{"compound": "platinum", "space_group": "Fm-3m, cubic", "system": "self-supporting film (orientation (111), thickness 2.94 nm), number of atomic layers: 13, T: 300 K, transport axis: [10-1]", "method": "r2SCAN on rescaled PBEsol geometries", "remark": "not checked against measurements", "ballistic conductance per unit width at E − EF = -0.2 eV [G₀/nm]": 70.2, "ballistic conductance per unit width at E − EF = -0.1 eV [G₀/nm]": 72.4, "ballistic conductance per unit width at E − EF = +0.1 eV [G₀/nm]": 57.8, "ballistic conductance per unit width at E − EF = +0.2 eV [G₀/nm]": 50.2}
{"compound": "tantalum(III) nitride", "space_group": "P-6m2, hexagonal", "system": "WC prototype, uniaxial deformation normal to the (0001) plane, zero transverse strain", "method": "DFT (r2SCAN)", "remark": "past the first instability in r2SCAN", "E_strain at tensile strain ε = 33% [meV atom⁻¹]": 1783.0, "E_strain at tensile strain ε = 36% [meV atom⁻¹]": 2017.6, "E_strain at tensile strain ε = 39% [meV atom⁻¹]": 2247.5}
{"compound": "ordered Hf0.5Zr0.5O2", "space_group": "P2_1, monoclinic", "system": "H substituting for O, chemically ordered alloy, host site 2a with 2 Zr/1 Hf/1 O coordination, d_avg = 2.21 Å", "method": "r2SCAN with HSE06 band edges", "remark": "the carriers may be the host's own; a further charge may be stable; this method missed its lab check", "maximum stable charge state, q_max [e]": 1, "lowest stable charge state q [e]": -1}
{"compound": "oxygen vacancy (V_O) in the vicinity of the Al2O3/GaN(0001) interface", "system": "interface 2, GaN (000-1) (N face)/amorphous Al2O3, d = 3.8 Å into the Al2O3, site bonded to 4 Al atoms", "method": "TASK", "remark": "one site in one model; shallow levels aren't counted; a lower structure may be missing", "stable charge state across the GaN band gap [e]": 2}
{"compound": "amorphous mixed oxide of indium, gallium and zinc in the atomic proportions 5:1:3", "system": "O atom (bonded to 3 In and 1 Zn; 3.26 Å from the defect) at an O vacancy (charge +2; the missing O was bonded to 2 In and 2 Zn; nearest metals In at 2.4 Å, Zn at 2.5 Å, Zn at 2.5 Å, In at 2.7 Å and Zn at 3.0 Å)", "method": "DFT (r2SCAN)", "remark": "not checked against measurements; a learned potential made the glass; without the cell's charged background, about 0.2 eV higher per unit of positive charge; with the core hole its sign may differ", "initial-state O 1s core-level binding energy shift relative to the O average in the defect-free film [eV]": 0.03, "initial-state O 1s core-level binding energy shift relative to the same atom in the defect-free structure [eV]": 0.13}
{"compound": "thermal ALD of Mo on Mo(110) from MoF6, then B2H6", "system": "doses: 10 Pa for 2 s then 100 Pa for 10 s, with 5 s purges", "method": "a mean-field microkinetic model on optB88-vdW//rev-vdW-DF2 (worse than guessing on published processes)", "remark": "this model missed its lab check; no growth of Mo, with solid MoB favoured; that may be false, as this functional puts deposition too far uphill; a gap in growth may be false, as a full layer can jam in the model", "net number of Mo atoms deposited per unit area per cycle at 200 °C [atoms/nm²]": 0.00}
{"compound": "NH2⁻ + ZrF3 fragmentation channel in DEA to gaseous ZrF3(NH2)", "method": "CCSD(T)//ωB97X-D3(BJ)", "remark": "not checked against measurements", "thermodynamic threshold energy at 0 K [eV]": 3.65}
{"compound": "alpha-aluminum(III) oxide", "system": "C substituting for O complexed with La substituting for Al, charge 0, C1 symmetry, local vibrational mode: the highest of 2", "method": "DFT (r2SCAN)", "remark": "its lab check passed, but had no case like this", "harmonic vibrational frequency [cm-1]": 991, "ω_harm (¹²C → ¹³C at the defect's C) [cm-1]": 963}
{"compound": "NH2- and NH-covered beta-phase Si3N4(0001) (6.0 and 6.0 per nm², respectively)", "system": "Cl atom (in Cl5Si2; bonded to Si; one of 5 alike) of the adsorbed product of the step N-H* + Si2Cl6 → N-Si(SiCl3)Cl2* + HCl (SiCl3 = trichlorosilyl), surface coverage 0.67 nm⁻²", "method": "HSE06 ΔSCF on r2SCAN+rVV10 geometries", "remark": "its lab check passed, but had no case like this; the product may have lower forms", "Cl 2p3/2 binding energy (referenced to the vacuum level of the adsorbate-free surface, calibrated to one measured line) [eV]": 204.73}
{"compound": "wurtzite gallium mononitride", "system": "F substituting for N complexed with a Ga vacancy defect, charge 0, spin 1/2, about C1 symmetry, nucleus: N with 4 Ga at 1.95 to 1.96 Å, 2.98 Å from the atom with the most spin", "method": "hybrid DFT (HSE06)", "p-orbital spin population in the atom's PAW sphere [electrons]": 0.027}
{"compound": "substitutional chlorine impurity (Cl_O) in low-density (4.75 g cm⁻³) amorphous InGaZnO4", "system": "O site originally coordinated by Ga (1.81 Å) and two In (2.05, 2.21 Å), EF at the CBM, referenced to ½Cl2 and ½O2", "method": "hybrid DFT (HSE06)", "remark": "a learned potential made the glass; not checked against measurements; one site in one model; may include the glass's own relaxation; the ion has left its site, so it's more like an interstitial near a neutral vacancy", "defect formation energy, q = -1 [eV]": 1.07}
{"compound": "amorphous In-Zn oxide (In:Zn = 1:5)", "system": "O atom (bonded to 4 Zn at 1.91 to 1.98 Å), defect-free, quenched sample 2", "method": "HSE06 on r2SCAN geometries", "remark": "such values missed their lab check; a learned potential made the glass; the sign means little, as η is near 1", "¹⁷O quadrupole coupling C_Q (eQV_zz/h) [MHz]": -1.86}
{"compound": "the gas-phase reaction Rh2Cl2(PF3)4 → Rh2Cl2(PF3)3 + PF3", "method": "a collision-limit estimate on r2SCAN-D4//PBE0-D3(BJ) with Lindemann falloff", "remark": "not checked against measurements; the program warned about an electronic state", "log₁₀ kub (s⁻¹), upper bound at T = 300 °C and p(N2) = 100 Pa": -1.4}
{"compound": "δ-Ni2Si(100) slab (cell axes b < a < c) with Ni termination and a NO adsorbate layer", "system": "surface cell area 1.05 nm²", "method": "r2SCAN+rVV10//rev-vdW-DF2", "remark": "not checked against measurements; the surface itself rearranges", "mean adsorption energy (per adsorbate, negative for favorable adsorption) at a surface density of 11.5 nm⁻² [eV]": -1.55, "mean adsorption energy (per adsorbate, negative for favorable adsorption) at a surface density of 13.4 nm⁻² [eV]": -1.42}
{"compound": "H-covered Si(001)-2×1 with rebonded SB steps", "system": "reaction SnH4(g) + H* → SnH3* + H2(g) (exchange with a surface group; the two bonds swap partners) at a surface Si atom that is rebonded to a step, 4.73 nm² surface cell", "method": "r2SCAN+rVV10", "remark": "not checked against measurements", "adsorption energy of the reactant before it reacts (negative values mean binding) [eV]": -0.25, "ΔE_rxn from the separated reactants to the separated products [eV]": -0.47, "E(adsorbed products) − E(separated reactants), before desorption [eV]": -0.48, "desorption energy of the volatile product [eV]": 0.01}
{"compound": "56° asymmetrical (-7 -3 2)//(-3 -1 6) grain boundary of CuAl2 (θ phase)", "method": "DFT (r2SCAN)", "circumradius of the largest empty Delaunay sphere through the nuclei [Å]": 2.13}
{"compound": "α-cristobalite SiO2(101) with 4.9 single silanols per nm²", "system": "etch step (*CH2)(*O)2SiF + CH3F(g) → (*O)2SiF2 + *CH2(CH3) (CH3F breaking the Si-C back bond; CH2 in place of one of the site's O neighbours), 1.63 nm² cell", "method": "rev-vdW-DF2//r2SCAN+rVV10", "remark": "not checked against measurements", "ΔE_ads before reaction (negative if bound) [eV]": -0.30}
{"compound": "gas-phase electron-impact dissociative ionization e + HOCl → OH⁺ + Cl + 2e", "method": "CCSD(T)//ωB97X-D3(BJ)", "remark": "not checked against measurements", "thermodynamic threshold energy at 0 K [eV]": 15.22}
{"compound": "w-aluminium nitride", "system": "B substituting for Al complexed with Li substituting for Al, ground-state structure at each charge state q", "method": "hybrid DFT (HSE06)", "remark": "not checked against measurements", "Fermi level above EV at which the stable charge state changes between 0 and -1, for a hydrostatic volume change of -1.5% [eV]": 1.157, "Fermi level above EV at which the stable charge state changes between 0 and -1, for a hydrostatic volume change of +1.5% [eV]": 1.160, "(0/-1) charge transition level above the VBM at -2% biaxial strain in the (001) plane [eV]": 1.272, "(0/-1) charge transition level above the VBM at +2% biaxial strain in the (001) plane [eV]": 1.020, "CTL (0/-1) from the valence band edge at -1% strain, [100] uniaxial loading, most favourable orientation [eV]": 1.189, "CTL (0/-1) from the valence band edge at +1% strain, [100] uniaxial loading, most favourable orientation [eV]": 1.127}
{"compound": "thermal ALD of rhodium on Rh(111) with [RhCl(PF3)2]2 as the precursor and Si2H6 as the co-reactant", "system": "doses: 10 Pa for 2 s then 100 Pa for 10 s, with 5 s purges", "method": "a mean-field microkinetic model on rev-vdW-DF2 (worse than guessing on published processes)", "remark": "this model missed its lab check; some by-products' volatility is assumed; by-products leave only because the model's crowding weakens their binding; self-limited growth, with solid Rh5Si3 favoured", "net number of Rh atoms deposited per unit area per cycle at 100 °C [atoms/nm²]": 28}
{"compound": "Al(CH2CHCH2)(CH3)2 adsorbed on the Al/Ni termination of NiAl(110)", "method": "detailed balance with unit sticking on optB88-vdW//rev-vdW-DF2", "remark": "the same calculation in rev-vdW-DF2 missed its lab check on binding energies", "desorption rate constant at 200 °C, log10(k/s⁻¹)": 5.1, "desorption rate constant at 300 °C, log10(k/s⁻¹)": 7.4, "desorption rate constant at 400 °C, log10(k/s⁻¹)": 9.0}
{"compound": "short-circuited TiN(111)/wz-Al0.67Sc0.33N(0001)/TiN(111) heterostructure with each electrode terminated by its Ti plane", "system": "8 cation planes thick, ordered alloy with zigzag chains of the rarer cation, rock-salt TiN strained to fit the film, abrupt single-domain model, with 2/3 N added for each outermost cation at its top interface, polarized toward the top interface, planes counted from the interface that the polarization points away from", "method": "r2SCAN+rVV10", "remark": "not checked against measurements; the electrode is strained by up to 5.6%", "mean net Bader charge on the cations of cation layer 1 [e]": 2.14, "mean net Bader charge on the cations of cation layer 2 [e]": 2.23, "mean net Bader charge on the cations of cation layer 3 [e]": 2.23, "mean net Bader charge on the cations of cation layer 4 [e]": 2.23, "mean net Bader charge on the cations of cation layer 5 [e]": 2.22, "mean net Bader charge on the cations of cation layer 6 [e]": 2.23}
{"compound": "amorphous mixed oxide of indium, gallium and zinc in the atomic proportions 4:1:1", "system": "O atom (bonded to 1 In, 2 Ga and 1 Zn; 2.68 Å from the defect) at interstitial H (charge +1; as a hydroxyl; nearest metals Ga at 2.4 Å, In at 2.7 Å, In at 2.7 Å, Ga at 2.9 Å and Ga at 3.1 Å)", "method": "HSE06 on r2SCAN geometries", "remark": "such values missed their lab check; a learned potential made the glass", "¹⁷O quadrupole coupling C_Q (eQV_zz/h) [MHz]": 4.54}
{"compound": "anatase polymorph of TiO2", "system": "(112) thin film, +2% in-plane biaxial strain, C2/c, ideal anatase setting with a ≤ b, single domain, clamped cell, 0 K", "method": "DFT (LDA)", "remark": "the same calculation in r2SCAN+rVV10 missed its lab check", "minimum principal static relative permittivity": 28.0, "median eigenvalue of the static permittivity tensor εs": 55.0, "static relative permittivity εr (maximum principal value)": 61.1}